Formula	Symmetry	Case	Method	Remark	Net spin on the atom (in its Voronoi cell) [electrons]
monoclinic HfO2	P21/c	interstitial Fe, charge -1, spin 1/2, about C1 symmetry, nucleus: Hf with 7 O at 2.05 to 2.30 Å and 1 Fe at 2.62 Å, 2.62 Å from the atom with the most spin	DD-PBE0 on HSE06 geometries	-	-0.077
4H-SiC	P6_3mc	pair made of nitrogen substituting for carbon and phosphorus substituting for carbon (N_C–P_C), 4H polytype, charge +1, spin 1/2, on the hexagonal site of C and the hexagonal site of C, about C1 symmetry, nucleus: Si with 2 C at 1.85 Å, 1 N at 1.88 Å and 1 P at 2.20 Å, with the most spin	r²SCAN on HSE06 geometries	sensitive to the k-mesh	0.232